Formula, Space group, Theory, Mean atomic volume [A^3/atom]
MoZr2N3, P-3m1, SevenNet-l3i5 (machine-learned potential), 11.6